Calculated properties

hexagonal SrCuSb (space group No. 194), copper self-interstitial (Cuᵢ)
functional: r²SCAN+rVV10 with HSE06 band edges
(1+/0) charge transition level above the VBM: 0.20 eV
(1+/0) charge transition level below the CBM: 0.21 eV

Ba3Ca2Si2N6 (space group C2/c), Ca vacancy, in the growth that favours it most
functional: r²SCAN with HSE06 band edges
E_form at the VBM (q = +4): 2.67 eV
E_form at the VBM (q = +2): 3.27 eV
E_form at the VBM (q = -1): 4.50 eV
E_form at the VBM (q = -2): 5.44 eV

Na3AsS3 (space group P213), As on Na's site, site 4a at 0.31 0.31 0.31
functional: r²SCAN with HSE06 band edges
remark: further charges may be stable
PL FWHM (300 K, electron capture, initial charge +2): 0.53 eV

cubic ordered CdTe₀.₇₅Se₀.₂₅ (space group No. 215), selenium-on-cadmium antisite defect (Se_Cd)
functional: r²SCAN+rVV10 with HSE06 band edges
zero-phonon transition energy for hole capture by the q = -2 defect: 1.20 eV
reorganisation energy λ for hole capture by a centre of charge -2: 0.44 eV
mean phonon energy ħω for hole capture at q = -2: 9 meV
Huang–Rhys factor (lower bound) for hole capture in the -2 charge state: 48.0
classical nonradiative hole-trapping barrier (defect charge -2 before capture): 0.33 eV
E_em (radiative h⁺ capture, initial charge -2): 0.76 eV

patronite VS4 (space group C2/c), neutral S vacancy, site 8f at 0.22 0.2 0.74, S-rich
functional: r²SCAN+rVV10
E_form: 0.73 eV

defect chalcopyrite zinc gallium telluride, aluminum incorporated on the zinc sublattice (Al_Zn), growth conditions giving the lowest defect formation energy
functional: r²SCAN+rVV10 with HSE06 band edges
remark: further charges may be stable
E_form at the VBM (q = +1): -0.64 eV

zinc-blende ZnSe, selenium–zinc divacancy (V_Se–V_Zn)
functional: HSE06
remark: shallow levels aren't counted
lowest stable net charge: -2 e

tetragonal strontium stannate, neutral oxygen vacancy (V_O), 8h site at (0.2, 0.7, 0), O-rich conditions
functional: r2SCAN
remark: Another defect let the crystal relax to a form that is 4 meV per atom lower, so the crystal is unstable at 0 K, and these numbers are for the undistorted form
unrelaxed E_form: 4.84 eV
ΔM_tot: 0.0 μ_B

(11-20) rhombohedral Cu₃TaTe₃Se surface (space group No. 160), top layer Te, then a half-occupied layer of Cu and CuTaTeSe
functional: r²SCAN+rVV10
outward relaxation of surface Te atoms relative to the slab center: 0.02 angstrom

(0001) hexagonal SmRu₂ surface (space group No. 194), top layer Ru, then Sm and, on the other side, top layer Sm, then 3 Ru
functional: r2SCAN
mean surface energy γ: 1.75 J m⁻²
average of the principal surface stresses (mean of both faces, tension positive): 2.0 N/m

Ba5Mo2O10 (space group Cc)
functional: r²SCAN+U
ΔH_f: -2.73 eV per atom

AgAu2GeS4 (space group I222)
functional: r²SCAN+rVV10
exfoliation energy: 24.4 meV/Å^2
exfoliation energy: 120 meV/atom
single-layer work function Φ: 6.05 eV
monolayer total magnetic moment: 0.94 μB per formula unit
single-layer thickness (outermost atoms, center to center): 2.76 angstrom

In2Se3 (space group Cc), interstitial H, in the growth that favours it most
functional: r²SCAN+rVV10 with HSE06 band edges
remark: further charges may be stable
E_form (E_F at midgap): 0.80 eV

(100) L12 Fe₃Ge surface, top layer 2 Fe, then FeGe and, on the other side, top layer FeGe, then 2 Fe
functional: r2SCAN
mean surface energy γ: 2.08 J m⁻²
average of the principal surface stresses (mean of both faces, tension positive): 2.3 N/m

InGaZnO4 (space group P2/m), Mg on Zn's site next to Zn on Ga's site, an ordered alloy
functional: HSE06
(0/1-) charge transition level above the VBM: 0.61 eV
(0/1-) charge transition level below the CBM: 2.37 eV

(10-11) hexagonal LaZn₅ surface (space group No. 191), top layer LaZn₂, then Zn
functional: r2SCAN
workfunction: 3.25 eV